First-principles data

SrMgScPt2 [I-4m2]; PET-OMat-S (machine-learned potential); formation energy: -0.91 eV/atom